aluminum chromium vanadium oxide (AlCr2VO6) in R3, No. 146 by r2SCAN+U → volume 10 Å³ per atom
Mn-Co-Ga-Al compound Mn4Co15Ga4Al14 in R-3m, No. 166 by r2SCAN → formation energy -0.4 eV per atom
Sr3CaFe4O12 in P4/mmm by r2SCAN → largest atomic moment 3.10 μB, magnetisation 0.81 T, size of the spin polarisation at Fermi level 3 %, lead of parallel spins over the best other order 6 meV per magnetic atom
PrHCl2 in P6_3/mmc, No. 194 by optB86b-vdW (remark: 4f levels left out) → exfoliation energy 15.9 meV/Å², depth of a free layer's highest filled level below the vacuum's 7.62 eV, calculated excess of a free layer's least direct gap over its band gap 0.08 eV, calculated excess of a free layer's band gap over the crystal's 0.31 eV, step in the vacuum level across a free layer 0.00 eV